Computed values

hexagonal lutetium disilicide, (11-20) facet, 10.2 Å thick film by DFT (PBE) => density of states within about 0.2 eV of the Fermi level 0.340 states/eV per atom
anti-rutile dititanium nitride, (001) facet, 6.0 Å thick film by DFT (r2SCAN) => density of states within about 0.2 eV of the Fermi level 0.959 states/eV per atom
AuBe [P213], (001) surface, 9.3 Å film by PBE+SOC => density of states within about 0.2 eV of the Fermi level 0.254 states/eV per atom
TaNb3 [Fm-3m] by DFT (PBE) => density of states within about 0.2 eV of the Fermi level 1.506 states/eV per atom, mean Fermi velocity 5.219 10⁵ m/s
NbSnS4 [C2/m, #12], freestanding sheet, N = 2 layers by PBE+D3(BJ) => density of states within about 0.2 eV of the Fermi level 0.440 states/eV per atom
NbW2Si6 [C2/m, #12], (100) facet, 11.9 Å thick film by DFT (PBE) => density of states within about 0.2 eV of the Fermi level 0.348 states/eV per atom
ZrSnSe4 [P2/m, #10], freestanding sheet, N = 3 layers by DFT (LDA) => density of states within about 0.2 eV of the Fermi level 0.271 states/eV per atom
ScCu2N2Cl [P-6m2], (11-20) surface, 4.8 Å film by DFT (r2SCAN) => density of states within about 0.2 eV of the Fermi level 0.747 states/eV per atom